Simulation summary

Compound & Space group & Functional & Electron effective mass m* [m0] \\
\hline
Na2PdF3Cl & Amm2 & DFT-PBEsol & 1.03 \\